Q: What does DD-RSH-CAM give for TiW2O8 (C2/m)?
A: The theoretical energy gap is 4.83 eV.

Q: What does BLYP give for Zn₂MgSSe₂ (Cmc2₁, #36)?
A: The theoretical energy gap is 1.71 eV.

Task: estimate the HSE06 result for AlCu₇ (P6̄m2, #187) (same cell size and shape as Zn₇Al).
Answer: theoretical energy gap 0.00 eV

Q: What does DD-r2SCANH give for SnLiF₃ (R3m, #160) (same cell size and shape as LiGeF₃)?
A: The theoretical energy gap is 6.25 eV.

Q: What does PBEsol+DMFT give for PdPtTe₄ (P3̄m1, #164)?
A: The theoretical energy gap is 0.00 eV.

Task: estimate the HSE06 result for PbCuAsO₄ (P1̄, #2).
Answer: theoretical energy gap 3.29 eV

Task: estimate the HSE06 result for Ti5Nb (P-62m).
Answer: theoretical energy gap 0.00 eV

Task: estimate the HSE06 result for Ge2Si (P-3m1) (+0.75% biaxial strain in the (0001) plane).
Answer: theoretical energy gap 1.01 eV

Task: estimate the HSE06 result for La2InTe (P4/mmm).
Answer: theoretical energy gap 0.00 eV

Q: What does M08-SO give for In₃ScSe₆ (R3, #146)?
A: The theoretical energy gap is 2.93 eV.

Q: What does AM05 give for Cd₄MgSe₂Te₃ (R3m, #160) (external pressure of 6 GPa)?
A: The theoretical energy gap is 0.57 eV.

Task: estimate the DD-RSH-CAM result for InTlSeCl₆ (I4̄, #82) (-1.6% [001] uniaxial strain).
Answer: theoretical energy gap 3.47 eV